Simulation summary

Within r2SCAN+rVV10, an orthorhombic (Pca2_1) Hf0.5Zr0.5O2(001) ferroelectric capacitor with W(110) electrodes at zero bias (10 cation planes thick, ordered alloy, bcc W strained to fit the film, abrupt single-domain model, polarization counted from cubic fluorite, at the interface that the polarization points away from) (remark: not checked against measurements) is found to have an interfacial separation (outermost film cations to first electrode plane) of 2.80 Å, an interface-plane rumpling on the electrode side of 0.23 Å, an electrode Bader charge (half nearest the interface) of 3.27 e/nm², an average Bader charge per O atom in the film's outermost O layer of -1.26 e and a maximum height of the film's O atoms above its outermost cation plane of 1.49 Å. a shorted capacitor of polar (Pca21) ZrO2 (001) between SrO-ended SrVO3(001) electrodes (8 cation planes thick, cubic perovskite SrVO3 strained to fit the film, abrupt single-domain model, polarization counted from cubic fluorite, at the interface that the polarization points away from) was studied in r2SCAN+rVV10 (remark: not checked against measurements; the electrode is strained by up to 6.3%), where its interfacial separation (outermost film cations to first electrode plane) equals 3.18 Å, its interface-plane rumpling on the electrode side equals 0.29 Å, its electrode Bader charge (half nearest the interface) equals 2.47 e/nm², its average Bader charge per O atom in the film's outermost O layer equals -1.33 e and its maximum height of the film's O atoms above its outermost cation plane equals 1.23 Å. Within r2SCAN+rVV10, a parallel-plate capacitor of wurtzite-type Al0.67Sc0.33N(0001) with both Pt(111) plates grounded (8 cation planes thick, ordered alloy with zigzag chains of the rarer cation, fcc Pt strained to fit the film, abrupt single-domain model, with Mg in place of all the outermost cations at its top interface, polarized toward the top interface, polarity named as it started, at the interface that the polarization points away from) (remark: not checked against measurements; the film didn't stay uniform, so its phase and any polarization are only the starting ones) is found to have an interfacial separation (outermost film cations to first electrode plane) of 2.57 Å, an interface-plane rumpling on the electrode side of 0.41 Å, an electrode Bader charge (half nearest the interface) of 0.50 e/nm², an average Bader charge per N atom in the film's outermost N layer of -1.84 e and a maximum height of the film's N atoms above its outermost cation plane of 0.49 Å. Within r2SCAN+rVV10, the Rh(001)/P4mm-PbTiO3(001)/Rh(001) junction in short circuit (17 cation planes thick, ending in PbO, fcc Rh strained to fit the film, abrupt single-domain model, at the interface that the polarization points toward) (remark: not checked against measurements) is found to have an interfacial separation (outermost film cations to first electrode plane) of 2.61 Å, an interface-plane rumpling on the electrode side of 0.08 Å, an electrode Bader charge (half nearest the interface) of -1.45 e/nm², an average Bader charge per O atom in the film's outermost O layer of -1.16 e and a maximum height of the film's O atoms above its outermost cation plane of -0.47 Å. an orthorhombic (Pca2_1) HfO2(001) ferroelectric capacitor with Mo(110) electrodes at zero bias (8 cation planes thick, bcc Mo strained to fit the film, abrupt single-domain model, polarization counted from cubic fluorite, at the interface that the polarization points away from) was studied in r2SCAN+rVV10 (remark: not checked against measurements), where its interfacial separation (outermost film cations to first electrode plane) equals 2.80 Å, its interface-plane rumpling on the electrode side equals 0.27 Å, its electrode Bader charge (half nearest the interface) equals 3.15 e/nm², its average Bader charge per O atom in the film's outermost O layer equals -1.24 e and its maximum height of the film's O atoms above its outermost cation plane equals 1.49 Å. a ferroelectric Pca2_1 HfO2(001) film sandwiched between Ti-terminated TiN(111) electrodes under short-circuit conditions (4 cation planes thick, rock-salt TiN strained to fit the film, abrupt single-domain model, polarization counted from cubic fluorite, at the interface that the polarization points toward) was studied in r2SCAN+rVV10 (remark: not checked against measurements), where its interfacial separation (outermost film cations to first electrode plane) equals 2.59 Å, its interface-plane rumpling on the electrode side equals 0.24 Å, its electrode Bader charge (half nearest the interface) equals 4.08 e/nm², its average Bader charge per O atom in the film's outermost O layer equals -1.34 e and its maximum height of the film's O atoms above its outermost cation plane equals 1.39 Å. Within r2SCAN+rVV10, a shorted capacitor of tetragonal (P4mm) PbTiO3 (001) between Cr(001) electrodes (17 cation planes thick, ending in PbO, bcc Cr strained to fit the film, abrupt single-domain model, at the interface that the polarization points toward) (remark: not checked against measurements) is found to have an interfacial separation (outermost film cations to first electrode plane) of 2.27 Å, an interface-plane rumpling on the electrode side of 0.62 Å, an electrode Bader charge (half nearest the interface) of 1.93 e/nm², an average Bader charge per O atom in the film's outermost O layer of -1.25 e and a maximum height of the film's O atoms above its outermost cation plane of -0.03 Å. a BaTiO3(001) thin-film capacitor (polar tetragonal P4mm phase) with Ni-terminated NiAl(001) electrodes at zero bias (short circuit) (17 cation planes thick, ending in BaO, CsCl-type NiAl strained to fit the film, abrupt single-domain model, at the interface that the polarization points toward) was studied in r2SCAN+rVV10 (remark: not checked against measurements), where its interfacial separation (outermost film cations to first electrode plane) equals 2.87 Å, its interface-plane rumpling on the electrode side equals 0.14 Å, its electrode Bader charge (half nearest the interface) equals -1.20 e/nm², its average Bader charge per O atom in the film's outermost O layer equals -1.25 e and its maximum height of the film's O atoms above its outermost cation plane equals -0.11 Å. a shorted capacitor of wurtzite Al0.86Sc0.14N (0001) between Cu(111) electrodes (8 cation planes thick, ordered alloy with zigzag chains of the rarer cation, fcc Cu strained to fit the film, abrupt single-domain model, at the interface that the polarization points away from) was studied in r2SCAN+rVV10 (remark: not checked against measurements), where its interfacial separation (outermost film cations to first electrode plane) equals 2.51 Å, its interface-plane rumpling on the electrode side equals 0.46 Å, its electrode Bader charge (half nearest the interface) equals 2.95 e/nm², its average Bader charge per N atom in the film's outermost N layer equals -2.06 e and its maximum height of the film's N atoms above its outermost cation plane equals 0.69 Å. an orthorhombic (Pca2_1) HfO2(001) ferroelectric capacitor with W(110) electrodes at zero bias (4 cation planes thick, bcc W strained to fit the film, abrupt single-domain model, polarization counted from cubic fluorite, at the interface that the polarization points toward) was studied in r2SCAN+rVV10 (remark: not checked against measurements), where its interfacial separation (outermost film cations to first electrode plane) equals 2.54 Å, its interface-plane rumpling on the electrode side equals 0.37 Å, its electrode Bader charge (half nearest the interface) equals -0.20 e/nm², its average Bader charge per O atom in the film's outermost O layer equals -1.26 e and its maximum height of the film's O atoms above its outermost cation plane equals 0.84 Å. Within r2SCAN+rVV10, a BaTiO3(001) thin-film capacitor (polar tetragonal P4mm phase) with TiC(001) electrodes at zero bias (short circuit) (17 cation planes thick, ending in BaO, rock-salt TiC strained to fit the film, abrupt single-domain model, at the interface that the polarization points toward) (remark: not checked against measurements; the electrode is strained by up to 8.2%) is found to have an interfacial separation (outermost film cations to first electrode plane) of 2.91 Å, an interface-plane rumpling on the electrode side of 0.32 Å, an electrode Bader charge (half nearest the interface) of -1.51 e/nm², an average Bader charge per O atom in the film's outermost O layer of -1.24 e and a maximum height of the film's O atoms above its outermost cation plane of -0.13 Å. Within r2SCAN+rVV10, a parallel-plate capacitor of wurtzite-type Al0.67Sc0.33N(0001) with both Mo(110) plates grounded (8 cation planes thick, ordered alloy with zigzag chains of the rarer cation, bcc Mo strained to fit the film, abrupt single-domain model, at the interface that the polarization points away from) (remark: not checked against measurements) is found to have an interfacial separation (outermost film cations to first electrode plane) of 2.55 Å, an interface-plane rumpling on the electrode side of 0.28 Å, an electrode Bader charge (half nearest the interface) of 3.40 e/nm², an average Bader charge per N atom in the film's outermost N layer of -2.01 e and a maximum height of the film's N atoms above its outermost cation plane of 0.86 Å.